Within ωB97M-V/SMD//B3LYP-D4, the aqueous-phase HCl attack that cleaves the Sn–O bond of the Sn-silicate model cluster SnF3-OSi(OH)3 (3 further explicit waters, etchant at 1 mol/L, its parts already together, a path on which the metal first binds the new group) (remark: this method missed its lab check; includes the metal's uptake of water; the metal may hold too few waters; forms with a further bridge, which can be much lower, were left out) is found to have a Gibbs free energy of the reactant complex relative to the separated reactants at 25 °C of -103.1 kJ/mol, a Gibbs free energy of the first transition state (Sn-Cl bond formation) relative to the separated reactants at 25 °C of -65.4 kJ/mol, a free energy of intermediate 1 (bond not yet cleaved, new ligand other than water bound to the metal) at 25 °C with respect to the separated reactants of -138.1 kJ/mol, a Gibbs free energy of the second transition state (H transfer) relative to the separated reactants at 25 °C of -133.2 kJ/mol, a G_rel of intermediate 2 after coordination of a new non-water ligand to the metal and before bond cleavage (25 °C, reference: separated reactants) of -136.5 kJ/mol and a G(TS3, Sn-O breaking) − ΣG(isolated reactants) at 25 °C of -96.2 kJ/mol.